DFT results

With r2SCAN with half a core hole, we obtain for an O atom (neighbours Ga at 1.89 Å (which has 5 O), In at 2.06 Å (6 O), In at 2.25 Å (5 O)) in amorphous InGaZnO_x (In/Ga/Zn molar ratio 2/2/1) (undefected host, quenched structure no. 6, broadening width 1 eV, energies corrected to reproduce the experimental peak in ZnO) (remark: such values missed their lab check; a learned potential made the glass) an onset energy of the oxygen K-edge NEXAFS spectrum at the 0.25 Mb level of 531.30 eV, an O K-edge XAS centroid (528–548 eV) of 538.62 eV, an energy of the 1st of 3 peaks in the oxygen K-edge X-ray absorption spectrum of 533.8 eV, a position of the 2nd of 3 oxygen K-edge absorption peaks of 535.9 eV and an O K-edge absorption peak energy (3rd of 3 peaks) of 539.7 eV.